DFT results

r2SCAN run on orthorhombic In4CdRh6Mn (#65) finished: formation energy = -0.47 eV per atom
MACE-MPA-0 (machine-learned potential) run on hexagonal Hg3Ce (#194) finished: formation energy = -0.31 eV per atom
r2SCAN run on monoclinic Rh4YCe3P4 (#5) finished: formation energy = -1.38 eV per atom
PBEsol run on monoclinic Fe3Ru6Ti2HfC3 (#12) finished: formation energy = -0.30 eV per atom
r2SCAN+SOC run on MgTi2Ir2 (P4/mbm) (remark: doubtful: it includes the strain energy of another functional's geometry) finished: formation energy = -0.74 eV per atom
vdW-DF3-opt1 run on monoclinic La3NPSb (#11) (remark: doubtful: it includes the strain energy of another functional's geometry) finished: formation energy = -1.39 eV per atom
LDA run on monoclinic RhIr2CoY2 (#12) finished: formation energy = -0.71 eV per atom
HSE06 run on tetragonal CdPb4S5 (#79) finished: formation energy = -0.57 eV per atom
optB88-vdW run on tetragonal Al4Cu3Ti7 (#99) (remark: doubtful: it includes the strain energy of another functional's geometry) finished: formation energy = -0.28 eV per atom
HSE06 run on monoclinic KIBr (#12) (remark: doubtful: it includes the strain energy of another functional's geometry) finished: formation energy = -1.27 eV per atom
PBEsol run on monoclinic CuAsO2 (#5) finished: formation energy = -0.88 eV per atom
GAM run on Ca3Ga2Ge2 (Immm) (remark: doubtful: it includes the strain energy of another functional's geometry) finished: formation energy = -0.23 eV per atom
r2SCAN+SOC run on Hf6Zr2N (Fm-3m) (remark: doubtful: it includes the strain energy of another functional's geometry) finished: formation energy = -0.39 eV per atom
r2SCAN run on cubic InCuAgY (#216) finished: formation energy = -0.37 eV per atom
PBEsol+D3(BJ) run on monoclinic CaLiNaBr4 (#8) finished: formation energy = -2.22 eV per atom
MS2 run on Si3Te4 (C2/m) (remark: doubtful: it includes the strain energy of another functional's geometry) finished: formation energy = 0.22 eV per atom
HSE06 run on orthorhombic silver metasilicate (#59) (remark: doubtful: it includes the strain energy of another functional's geometry) finished: formation energy = -1.37 eV per atom
TPSS run on CsH2PO4 (Fdd2) (remark: doubtful: it includes the strain energy of another functional's geometry) finished: formation energy = -1.81 eV per atom [experimental value: CsH2PO4 (P21/m): formation enthalpy -374 kcal/mol (298 K)]
PBEsol run on trigonal In3GdYb2 (#164) finished: formation energy = -0.52 eV per atom
HSE06 run on orthorhombic NiCo2Rb2S4 (#69) (remark: doubtful: it includes the strain energy of another functional's geometry) finished: formation energy = -0.92 eV per atom
r2SCAN+D3(BJ) run on monoclinic ScSbSe2Te (#8) finished: formation energy = -0.99 eV per atom
PBEsol run on monoclinic Al7Rh2Cu2 (#12) finished: formation energy = -0.50 eV per atom
r2SCAN+rVV10 run on Ba2BiNbO6 (C2/m) finished: formation energy = -2.76 eV per atom
r2SCAN run on hexagonal In6Ag3Ba2 (#189) finished: formation energy = -0.37 eV per atom
PET-OMat-S (machine-learned potential) run on Ca2Pd2Au3 (C2/m) finished: formation energy = -0.67 eV per atom
r2SCAN run on monoclinic RhIr2VY2 (#12) finished: formation energy = -0.87 eV per atom
r2SCAN+rVV10 run on monoclinic CoCa2TeO6 (#14) finished: formation energy = -2.21 eV per atom
r2SCAN run on ScNb2B4 (Immm) finished: formation energy = -0.88 eV per atom
LDA run on Sc8As3Se4 (C2/m) (remark: doubtful: it includes the strain energy of another functional's geometry) finished: formation energy = -1.54 eV per atom
PBEsol run on orthorhombic Ga4Cu2AuAg3 (#38) (remark: doubtful: it relaxed to a cell whose proportions differ from the given one's by over 8%) finished: formation energy = -0.04 eV per atom
r2SCAN+rVV10 run on monoclinic Sn8PdAgNi4 (#12) finished: formation energy = -0.22 eV per atom
PBEsol run on CaEuFe4Si4 (Cmmm) finished: formation energy = -0.55 eV per atom